DFT results

At the r2SCAN+rVV10 level, the reaction Hf(NMe2)4 → Hf(NMe2)3* + NMe2* (Hf(NMe2)4 = tetrakis(dimethylamido)hafnium) at a full inhibitor layer of methanethiol (bound by MeSH → CH3S* + ½ H2; 6.1 per nm²), less one molecule per cell, on clean Cu(111) (1.48 nm² surface unit cell) (remark: the inhibitors move aside, over an unknown barrier) shows a Bader charge of the reacting Cu atom at the transition state of 0.15 e, a Bader charge of the reacting Hf atom at the transition state of 2.38 e and a Bader charge of the reacting N atom at the transition state of -1.13 e.